ωB97M-V//r2SCAN+rVV10 predicts that the reaction Zr* + 2 GaCl3(g) → [2 Ga in Zr's place, with 2 Cl adsorbed]* + ZrCl4(g) at a top Zr atom (originally bonded to 6 O) on bare monoclinic ZrO2(-111) (1.33 nm² cell) (remark: not checked against measurements) has an energy change of the conversion reaction of -0.73 eV.

HSE06-D3(BJ)//r2SCAN+rVV10 with a CCSD(T) cluster correction gives the reaction O-SiMe2(OMe)* + H2O → O-SiMe2(OH)* + MeOH (co-reactant's ligand exchange; following O-H* + SiMe2(OMe)2 → O-SiMe2(OMe)* + MeOH; the grafted Si is bonded to one O of the surface) on hydroxylated α-cristobalite SiO2(101) (single silanols, 4.9 OH/nm²) (calculated in a cell of 1.63 square nanometers) (remark: not checked against measurements) a binding energy of the reactant to the surface (negative if bound) of -0.77 eV, a net energy change from isolated reactants to isolated products of 0.04 eV, a reaction energy from isolated reactants to adsorbed products (before desorption) of -0.77 eV and an E_des of the gas-phase product of 0.81 eV.

HSE06 predicts that a Zn–S defect pair (Zn_Ga–S_O) in monoclinic Ga2O3 (minimum-energy configuration at every charge state) (remark: not checked against measurements) has a change in defect formation energy at -1.5% volumetric strain under hydrostatic deformation, charge state +3, Fermi level at the VBM of 341 meV, a change in defect formation energy at +1.5% volumetric strain under hydrostatic deformation, charge state +3, Fermi level at the VBM of -349 meV, a strain-induced shift in formation energy under -2% in-plane biaxial strain on (001), q = +3, E_F = E_VBM of 186 meV, a strain-induced shift in formation energy under +2% in-plane biaxial strain on (001), q = +3, E_F = E_VBM of 10 meV, a formation energy change ΔE_form at the VBM for defect charge +3 (uniaxial stress ∥ [100], -1% strain) of -78 meV and a formation energy change ΔE_form at the VBM for defect charge +3 (uniaxial stress ∥ [100], +1% strain) of 78 meV.

r2SCAN on HSE06 geometries predicts that a H–Ga defect pair (H_i–Ga_Al) in AlN (charge 0, spin 1/2, about Cs symmetry, nucleus: Ga with 4 N at 1.94 to 1.95 Å, part of the defect, 2.46 Å from the atom with the most spin) (remark: this charge is never the stable one; the isotropic part lacks core polarization; in a test radical the isotropic part was over 25% off the all-electron value) has a ⁶⁹Ga isotropic hyperfine coupling of 20.5 MHz and a dipolar hyperfine coupling T(⁶⁹Ga) (A∥ = A_iso + 2T) of 1.38 MHz.